Computed values

compound, case, functional, remark, stable charge state across the a-InGa₃Zn₂O₈ band gap [e]
O-vacancy defect near the interface of an amorphous Al₂O₃ film on amorphous InGa₃Zn₂O₈, "1.9 Å into the amorphous Al2O3 from interface 2, at a site bonded to 2 Al", r²SCAN, one site in one model; shallow levels aren't counted; a lower structure may be missing, 2
O-vacancy defect near the interface of an amorphous HfO₂ film on amorphous InGa₃Zn₂O₈, "0.9 Å into the amorphous HfO2 from interface 2, at a site bonded to 2 Hf + 1 Zn", r²SCAN, one site in one model; shallow levels aren't counted; a lower structure may be missing, 2